Within HSE06, trigonal Cs₂PtC₂ (P3̄m1, No. 164) is found to have a theoretical minimum direct band gap of 2.00 eV and a theoretical band gap including spin-orbit coupling of 1.53 eV.
Within r2SCAN+rVV10, the (221) surface of Ce3HgO (Pm-3m) is found to have an E_vac − E_F of 3.0 eV.
Within PET-MAD, on structures that it relaxed and DFT didn't, the MnP-type PdGe(011) surface (remark: on (011), next to Ge) is found to have an energy barrier for dissociating gaseous H₂O on the surface from a machine learning force field (MLFF), with structures optimised by the same model of 0.76 eV, a MLIP activation barrier E_a for dissociation of adsorbed H₂O at MLIP-optimized geometries of 0.94 eV, a MLIP transition-state energy for H₂O dissociation on MLIP-relaxed structures of 0.76 eV and a MLIP energy of adjacent coadsorbed H₂O fragments (MLIP-relaxed structures) of -0.38 eV.
Within r2SCAN+rVV10, YAuSn (P63mc) is found to have a shear modulus G of 50 GPa and an E of 126 GPa.
tetragonal WPd₃ (I4/mmm, No. 139) was studied in r2SCAN, where its volume equals 15 Å3/atom.
Within the study of a defect in HSE06 (with r2SCAN+rVV10's lattice and size correction), a Br atom occupying a S lattice site in trigonal MoSeS (P3̄m1, No. 164) is found to have a deepest defect level from the nearest band edge (HSE06) of 0.48 eV and an E_C − E_D for Br (HSE06) of 0.48 eV.
Rb3AgPb4 (Pmmn) was studied in r2SCAN, where its shear modulus G equals 7 GPa and its E equals 18 GPa.
Experimentally, BaY2O4 (Pnma) has a linear thermal expansion coefficient of 10.8 10⁻⁶/K (298 to 1273 K). orthorhombic BaY₂O₄ (Pnma, No. 62) was studied in r2SCAN, quasi-harmonic to first order, where its direction-averaged linear expansion coefficient α_L(300 K) computed with the r2SCAN functional equals 9.6 ppm/K, its linear thermal expansivity α averaged from 300 K to 1000 K using the r2SCAN meta-GGA equals 10.6 ppm/K, its average Grüneisen parameter at 300 K (r2SCAN) equals 1.55 and its α_V B_T (300 K, r²SCAN) equals 3.47 MPa/K.
Within HSE06, Rb3GaSe3 (C2/m) is found to have a theoretical minimum direct band gap of 3.14 eV.
tetragonal Fe₇Ni₅ (P4/mmm, No. 123) was studied in r2SCAN, where its ΔH_f equals -0.1 eV atom⁻¹.
Mo (Pm-3n) was studied in r2SCAN+rVV10, where its ΔH_f equals 0.1 eV atom⁻¹.
Within r2SCAN, tetragonal Tl₂HgSnSe₄ (I4̄2m, No. 121) is found to have a volume of 29 Å3/atom.
Within r2SCAN, monoclinic Ba₃Mo₂O₈ (C2/c, No. 15) is found to have a ΔH_f of -2.7 eV atom⁻¹.
Within r2SCAN+rVV10, orthorhombic ThAl₄Si₂ (Cmmm, No. 65) is found to have a mass density of 5.30 g/cm³, a formation energy ΔE_cp relative to the most competing phases of 33 meV atom⁻¹, a cohesive energy (E_coh) of 4.67 eV atom⁻¹ and a N(E_F) of 0.38 per eV per atom.
A Bi atom occupying a Se lattice site in orthorhombic Cu₃PSe₂S₂ (Pmn2₁, No. 31) was studied in the study of a defect (r2SCAN, against HSE06's band edges), where its formation energy of the defect with the Fermi level at mid-gap, under growth conditions that favour it equals 2.29 eV.
orthorhombic AcPtAl (Pnma, No. 62) was studied in r2SCAN, where its ΔH_f equals -1.0 eV atom⁻¹.
Within G0W0@HSE06, orthorhombic Sr₂BeP₂ (Cmc2₁, No. 36) (start: HSE06) is found to have a min. E_g^dir (G0W0, HSE06 start) of 1.70 eV and a minimum direct gap minus fundamental gap (G0W0 on HSE06) of 0.96 eV.
Within r2SCAN+U, triclinic Nd₄NiMn₃O₁₂ (P1̄, No. 2) is found to have an incompressibility of 169 GPa.
Within r2SCAN+rVV10, tetragonal Sc₅Cu₄Ag (P4/mmm, No. 123) is found to have a ΔH_f of -0.3 eV atom⁻¹.
When Cr2AlC (P63/mmc) is measured, the linear thermal expansion coefficient is 13.3 10⁻⁶/K (211 MAX phase, polycrystal, dilatometry). Cr₂AlC MAX phase (P6₃/mmc, No. 194) was studied in r2SCAN, quasi-harmonic to first order, where its direction-averaged linear expansion coefficient α_L(300 K) computed with the r2SCAN functional equals 9.3 ppm/K, its linear thermal expansivity α averaged from 300 K to 1000 K using the r2SCAN meta-GGA equals 11.1 ppm/K, its average Grüneisen parameter at 300 K (r2SCAN) equals 1.51 and its α_V B_T (300 K, r²SCAN) equals 4.36 MPa/K.
Within B3LYP, LaAgO2 (R-3m) is found to have a theoretical minimum direct band gap of 4.81 eV, a mass density of 5.76 g/cm³ and a formation energy ΔE_cp relative to the most competing phases of -43 meV atom⁻¹.
Within r2SCANh, TlTiWO5F (Ima2) is found to have a theoretical minimum direct band gap of 4.28 eV, a theoretical band gap including spin-orbit coupling of 4.14 eV, a mass density of 6.57 g/cm³ and a formation energy ΔE_cp relative to the most competing phases of 23 meV atom⁻¹.
Within r2SCAN, the (001) surface of ScTiO (P4/nmm) is found to have a surface formation energy of 1.1 J m⁻².
Within r2SCAN, the rhombohedral Mn₅Pd₁₀In₄Sb(011̄2) surface (R3̄m, No. 166) is found to have a surface formation energy of 1.3 J m⁻².